DFT results

[r²SCAN+rVV10] MoOCl4 adsorption complex on OH-covered amorphous HfO2, with 6.7 OH groups/nm², coverage 0.84 per nm², reacted: split into MoOCl3 (on O) and Cl (on Hf), 1 Mo-Cl bond opened (remark: not checked against measurements; one small patch, and a learned potential made the glass; other products may be lower): reactive adsorption energy relative to the gas-phase molecule (negative = exothermic) = -2.23 eV
[RPBE] SiH4 adsorbed on bare Ni(100), coverage 1.04 per nm², reacted: split into SiH (on Ni) and 3 × H (on Ni), 3 Si-H bonds opened (remark: the same calculation in r2SCAN+rVV10 missed its lab check): reactive adsorption energy relative to the gas-phase molecule (negative = exothermic) = -2.31 eV
[RPBE-D3//r²SCAN+rVV10] butanal adsorbed on Si(100)-(2×1), with one Cl on each dimer atom, coverage 0.85 per nm², reacted: its O on 1 Si, 1 of its C on 1 Si, inserted into a surface bond, and in the surface 1 Si-Si bond opened (remark: not checked against measurements; other products may be lower): reactive adsorption energy relative to the gas-phase molecule (negative = exothermic) = -0.49 eV
[r²SCAN+rVV10] phenol adsorbed on hydroxylated monoclinic ZrO2(-111), with 4.5 bridging OH per nm², coverage 0.75 per nm², reacted: split into C6H5O (on Zr) and H (on O), 1 O-H bond opened (remark: not checked against measurements; other products may be lower): reactive adsorption energy relative to the gas-phase molecule (negative = exothermic) = -1.87 eV
[HSE06-D3//r²SCAN+rVV10] Zr(NMe2)4 adsorbed on amorphous SiO2 with 4.1 OH per nm², coverage 0.69 per nm², reacted: ZrC8H26N4 (with H2 from the surface, on O) (remark: the same calculation in r2SCAN+rVV10 missed its lab check; one small patch, and a learned potential made the glass; the surface is metastable, as it has a lower form; other products may be lower): reactive adsorption energy relative to the gas-phase molecule (negative = exothermic) = -3.57 eV
[RPBE-D3//r²SCAN+rVV10] Sn(NMe2)4 adsorbed on Ge(100)-(2×1), with one Cl on each dimer atom, coverage 0.78 per nm², reacted: split into SnC6H18N3Cl (with Cl from the surface, unbound) and C2H6N (on Ge), 1 Sn-N bond opened (remark: not checked against measurements; other products may be lower): reactive adsorption energy relative to the gas-phase molecule (negative = exothermic) = -1.13 eV
[RPBE] CF over Ir(111) partly covered by a (2×2) O adlayer of one-quarter monolayer in fcc threefold hollows, coverage 0.98 per nm², reacted: split into CO (with O from the surface, on Ir) and F (on Ir), 1 C-F bond opened (remark: not checked against measurements; other products may be lower): reactive adsorption energy relative to the gas-phase molecule (negative = exothermic) = -5.77 eV
[rev-vdW-DF2] ZnMe2 adsorbed on bare Cu(111), coverage 1.14 per nm², reacted: split into ZnCH3 (on Cu) and CH3 (on Cu), 1 Zn-C bond opened (remark: the same calculation in r2SCAN+rVV10 missed its lab check): reactive adsorption energy relative to the gas-phase molecule (negative = exothermic) = -0.93 eV
[r²SCAN+rVV10] HBr on the fluorinated β-Ga2O3(010) surface carrying 2.9 terminal and 8.7 bridging F atoms per nm², coverage 0.73 per nm², reacted: split into Br (on Ga) and H (on F), 1 Br-H bond opened (remark: not checked against measurements; the surface is metastable, as it has a lower form; other products may be lower): reactive adsorption energy relative to the gas-phase molecule (negative = exothermic) = -1.06 eV
[vdW-DF2] Ta(NMe2)5 adsorbed on Ru(0001), with a full layer of H in fcc hollows, coverage 0.99 per nm², reacted: TaC10H31N5 (with H from the surface, unbound) (remark: not checked against measurements; other products may be lower): reactive adsorption energy relative to the gas-phase molecule (negative = exothermic) = -1.16 eV
[rev-vdW-DF2//r²SCAN+rVV10] SiF4 adsorbed on bare anatase TiO2(101), coverage 0.86 per nm², reacted: split into SiF3 (on O and Ti) and F (on Ti), 1 Si-F bond opened (remark: not checked against measurements; other products may be lower): reactive adsorption energy relative to the gas-phase molecule (negative = exothermic) = -0.99 eV
[r²SCAN+rVV10] Hf(OEt)4 adsorbed on TiN(111), with a full layer of O in the places of the next N, coverage 0.68 per nm², reacted: split into HfC6H15O3 (on O) and C2H5O (on Ti), 1 Hf-O bond opened (remark: not checked against measurements; an idealized termination; counts from the monomer, though the vapour can be largely dimers; other products may be lower): reactive adsorption energy relative to the gas-phase molecule (negative = exothermic) = -2.85 eV
[r²SCAN+rVV10] CF2 adsorbed on the clean C54 TiSi2(001) surface, coverage 0.64 per nm², reacted: split into CF (on Si and Ti) and F (on Ti), 1 C-F bond opened (remark: not checked against measurements; the thin slab distorts; the surface is metastable, as it has a lower form; other products may be lower): reactive adsorption energy relative to the gas-phase molecule (negative = exothermic) = -5.50 eV
[r²SCAN+rVV10] benzaldehyde adsorbed on amorphous Si3N4 with 4.3 NH2 and 4.3 NH per nm², coverage 0.86 per nm², reacted: its O on 1 Si, 1 of its C on 1 N, inserted into a surface bond, and in the surface 1 Si-N bond opened and 1 Si-N bond formed (remark: not checked against measurements; one small patch, and a learned potential made the glass; the surface is metastable, as it has a lower form; other products may be lower): reactive adsorption energy relative to the gas-phase molecule (negative = exothermic) = -1.45 eV
[RPBE-D3//r²SCAN+rVV10] N2O adsorbed on a freestanding MoS2 monolayer with one S vacancy per 16 top-layer S sites, coverage 0.72 per nm², reacted: split into N2 (unbound) and O (on Mo), 1 N-O bond opened (remark: not checked against measurements; other products may be lower): reactive adsorption energy relative to the gas-phase molecule (negative = exothermic) = -4.36 eV
[RPBE-D3//r²SCAN+rVV10] SiMe3Cl adsorbed on GaN(0001), with OH on three in four of the top Ga atoms and H2O on the rest, coverage 0.95 per nm², reacted: split into SiC3H10O (with OH from the surface, unbound) and Cl (on Ga), 1 Si-Cl bond opened (remark: not checked against measurements; the slab has an unscreened polarization field; the surface is metastable, as it has a lower form; other products may be lower): reactive adsorption energy relative to the gas-phase molecule (negative = exothermic) = -1.09 eV
[r²SCAN+rVV10] HCl adsorbed on θ-TaN(0001), with a full layer of NH in the places of the next N, coverage 1.12 per nm², reacted: split into Cl (unbound) and H (on N), 1 Cl-H bond opened (remark: not checked against measurements; an idealized termination; other products may be lower): reactive adsorption energy relative to the gas-phase molecule (negative = exothermic) = -0.56 eV
[ωB97M-V//r²SCAN+rVV10] H2O adsorbed on bare 4H-SiC(11-20), coverage 0.93 per nm², reacted: split into OH (on Si) and H (on C), 1 O-H bond opened (remark: the same calculation in r2SCAN+rVV10 missed its lab check; other products may be lower): reactive adsorption energy relative to the gas-phase molecule (negative = exothermic) = -3.44 eV
[rev-vdW-DF2] PH3 adsorbed on the bare (110) facet of Mo, coverage 0.89 per nm², reacted: split into P (on Mo) and 3 × H (on Mo), 3 P-H bonds opened (remark: the same calculation in r2SCAN+rVV10 missed its lab check; other products may be lower): reactive adsorption energy relative to the gas-phase molecule (negative = exothermic) = -4.46 eV
[rev-vdW-DF2//r²SCAN+rVV10] HCl on clean amorphous InGaZnO4, coverage 0.86 per nm², reacted: split into Cl (on Zn) and H (on O), 1 Cl-H bond opened (remark: not checked against measurements; one small patch, and a learned potential made the glass; other products may be lower): reactive adsorption energy relative to the gas-phase molecule (negative = exothermic) = -2.28 eV
[rev-vdW-DF2//r²SCAN+rVV10] XeF2 adsorbed on hydroxylated wurtzite ZnO(10-10), with 3.0 terminal OH, 3.0 bridging OH and 3.0 H2O per nm², coverage 0.75 per nm², reacted: split into Xe (unbound) and 2 × F (on Zn), 2 Xe-F bonds opened (remark: not checked against measurements; other products may be lower): reactive adsorption energy relative to the gas-phase molecule (negative = exothermic) = -1.44 eV
[vdW-DF2] HfI4 on clean NiSi(010) (Pnma setting, b the shortest axis), coverage 0.89 per nm², reacted: split into HfI2 (on Ni and Si), I (on Ni) and I (on Si), 2 Hf-I bonds opened (remark: not checked against measurements; the thin slab distorts; the surface is metastable, as it has a lower form; other products may be lower): reactive adsorption energy relative to the gas-phase molecule (negative = exothermic) = -0.86 eV
[rev-vdW-DF2//r²SCAN+rVV10] SiH2Cl2 adsorbed on hydroxylated hexagonal La2O3(0001), with 10.0 OH per nm², coverage 0.83 per nm², reacted: split into SiH2 (on O) and 2 × Cl (on La), 2 Si-Cl bonds opened (remark: not checked against measurements; one of several forms of this termination; the surface is metastable, as it has a lower form; other products may be lower): reactive adsorption energy relative to the gas-phase molecule (negative = exothermic) = -3.05 eV
[ωB97M-V//r²SCAN+rVV10] adsorbed SiHCl3 on a bare α-Al2O3 (0001) surface, coverage 0.73 per nm², reacted: split into SiHCl2 (on Al and O) and Cl (on Al), 1 Si-Cl bond opened (remark: not checked against measurements; other products may be lower): reactive adsorption energy relative to the gas-phase molecule (negative = exothermic) = -2.09 eV